First-principles data

Q: What does MACE-MPA-0 (machine-learned potential) give for rhombohedral MoAsF6 (No. 148) (remark: without LO-TO splitting)?
A: The top zone-centre optical mode is 540 cm⁻¹.

Q: What does PBEsol give for monoclinic Ni7Fe3 (No. 12) (remark: without LO-TO splitting)?
A: The top zone-centre optical mode is 286 cm⁻¹.

Task: estimate the rVV10 result for triclinic C20H10N2 (No. 2) (at 6 GPa) (remark: doubtful: the cell isn't fully relaxed; without LO-TO splitting).
Answer: top zone-centre optical mode 3208 cm⁻¹

Task: estimate the PBEsol result for tetragonal GaRh6Mo (No. 123) (remark: without LO-TO splitting).
Answer: top zone-centre optical mode 252 cm⁻¹

Task: estimate the MACE-MPA-0 (machine-learned potential) result for Zn3FeS4 (I-42m) (remark: without LO-TO splitting).
Answer: top zone-centre optical mode 297 cm⁻¹

Q: What does LDA give for CdAlAsTe (R3m) (remark: without LO-TO splitting)?
A: The top zone-centre optical mode is 330 cm⁻¹.

Q: What does SevenNet-0 (machine-learned potential) give for monoclinic NbTi2KO6 (No. 12) (remark: without LO-TO splitting)?
A: The top zone-centre optical mode is 645 cm⁻¹.

Q: What does Stillinger-Weber (force field) give for rhombohedral ordered Hg0.4Cd0.6Te (No. 160) (remark: without LO-TO splitting)?
A: The top zone-centre optical mode is 201 cm⁻¹.

Q: What does EAM (force field) give for monoclinic Pt4Co2Pd2Fe (No. 8) (remark: without LO-TO splitting)?
A: The top zone-centre optical mode is 226 cm⁻¹.

Q: What does PBEsol give for Au7In2Ga2 (C2/m) (remark: without LO-TO splitting)?
A: The top zone-centre optical mode is 195 cm⁻¹.

Q: What does r²SCAN give for tetragonal Au5MnSb (No. 123) (remark: without LO-TO splitting)?
A: The top zone-centre optical mode is 159 cm⁻¹.

Task: estimate the MACE-MPA-0 (machine-learned potential) result for Fe5Ni6Sn (C2/m) (remark: without LO-TO splitting).
Answer: top zone-centre optical mode 285 cm⁻¹

Q: What does CHGNet 0.3.0 (machine-learned potential) give for monoclinic H8Zn3P2O12 (No. 14) (remark: without LO-TO splitting)?
A: The top zone-centre optical mode is 3252 cm⁻¹.

Q: What does PBEsol give for trigonal EuBa2Sb2 (No. 164) (remark: without LO-TO splitting)?
A: The top zone-centre optical mode is 124 cm⁻¹.

Task: estimate the PBEsol result for dhcp aluminum (No. 194) (+0.75% biaxial strain in the (0001) plane) (remark: without LO-TO splitting).
Answer: top zone-centre optical mode 323 cm⁻¹

Task: estimate the PBEsol result for monoclinic ReMnB8 (No. 10) (remark: without LO-TO splitting).
Answer: top zone-centre optical mode 972 cm⁻¹

Q: What does r²SCAN give for cubic PtPu (No. 221) (remark: doubtful; without LO-TO splitting)?
A: The top zone-centre optical mode is 79 cm⁻¹.

Task: estimate the MACE-MPA-0 (machine-learned potential) result for Ba4Zr3Te10 (I4/mmm) (remark: without LO-TO splitting).
Answer: top zone-centre optical mode 179 cm⁻¹

Task: estimate the r²SCAN result for CmCl3 (P63/m) (+1.2% shear strain between [11-20] and [1-100]) (remark: without LO-TO splitting).
Answer: top zone-centre optical mode 263 cm⁻¹

Q: What does PET-MAD-S 1.6 (machine-learned potential) give for tetragonal AuMgRbTe2 (No. 119) (remark: without LO-TO splitting)?
A: The top zone-centre optical mode is 252 cm⁻¹.

Q: What does PET-OMAD-S (machine-learned potential) give for trigonal Bi10NbHfLa6 (No. 162) (remark: without LO-TO splitting)?
A: The top zone-centre optical mode is 150 cm⁻¹.

Task: estimate the SevenNet-0 (machine-learned potential) result for rhombohedral NbCr3Cu2S8 (No. 166) (remark: without LO-TO splitting).
Answer: top zone-centre optical mode 390 cm⁻¹

Q: What does PBEsol give for KPtO6I (P312) (remark: without LO-TO splitting)?
A: The top zone-centre optical mode is 648 cm⁻¹.

Task: estimate the PET-OMat-S (machine-learned potential) result for Mn2Co4AlSi (R-3m) (remark: without LO-TO splitting).
Answer: top zone-centre optical mode 346 cm⁻¹

Q: What does MACE-MPA-0 (machine-learned potential) give for monoclinic Al4CuNi3 (No. 10) (remark: without LO-TO splitting)?
A: The top zone-centre optical mode is 350 cm⁻¹.

Task: estimate the PET-MAD-S 1.6 (machine-learned potential) result for monoclinic Zn2CdMg3Se6 (No. 8) (remark: without LO-TO splitting).
Answer: top zone-centre optical mode 311 cm⁻¹

Task: estimate the SevenNet-0 (machine-learned potential) result for monoclinic Au4Cu5Ta (No. 12) (remark: without LO-TO splitting).
Answer: top zone-centre optical mode 205 cm⁻¹

Task: estimate the PET-MAD-S 1.6 (machine-learned potential) result for HfPtGe (P-62m) (remark: without LO-TO splitting).
Answer: top zone-centre optical mode 250 cm⁻¹

Task: estimate the SevenNet-0 (machine-learned potential) result for rhombohedral MoV3Nb2 (No. 166) (remark: without LO-TO splitting).
Answer: top zone-centre optical mode 198 cm⁻¹

Q: What does PBEsol give for SrSi6 (P4/mmm) (remark: without LO-TO splitting)?
A: The top zone-centre optical mode is 352 cm⁻¹.

Task: estimate the r²SCAN+D3(BJ) result for monoclinic Nb3Bi4LiO14 (No. 15) (remark: without LO-TO splitting).
Answer: top zone-centre optical mode 855 cm⁻¹

Q: What does PBEsol give for a two-dimensional (2D) nanosheet of zirconium silicon telluride (+3% uniaxial strain along a shortest lattice vector, other dimensions held) (remark: without LO-TO splitting)?
A: The top zone-centre optical mode is 335 cm⁻¹.